Computed values

formula	symmetry	system	functional	result
Bi(HSeO3)(SeO3)	Cmc21	-	the RPA on parting layers (on PBEsol's orbitals, with r²SCAN+D4's spacing and relaxation)	exfoliation energy by the RPA 7.5 meV/Å²
Mg2NiIn8(112) surface	P4/mmm, no. 123	no spin	r²SCAN	surface energy 0.52 J/m²